| compound | symmetry | method | 44 component of the elastic stiffness tensor in Voigt notation [GPa] | 55 component of the elastic stiffness tensor in Voigt notation [GPa] | 66 component of the elastic stiffness tensor in Voigt notation [GPa] | 15 component of the elastic stiffness tensor in Voigt notation [GPa] | 25 component of the elastic stiffness tensor in Voigt notation [GPa] | 35 component of the elastic stiffness tensor in Voigt notation [GPa] |
|---|---|---|---|---|---|---|---|---|
| Sc4Sb2AsTe | P2/m | r2SCAN | 60.1 | 60.3 | 46.6 | -17.8 | 17.2 | -0.5 |
| ThSe2Cl2 | C2/m | r2SCAN+rVV10 | 7.6 | 8.0 | 14.3 | -1.7 | 0.0 | -0.9 |